Computed values

## Ru4CuGa5 [P4/mmm]
PET-MAD-S 1.6 (machine-learned potential) results
lowest zone-center optical phonon frequency (negative if imaginary): 57.89 cm-1

## cubic C4 Hf1 Si3 [#215], ordered, space group Imm2, 50% unlike pairs
PBEsol results
heat of formation: -0.05 eV atom⁻¹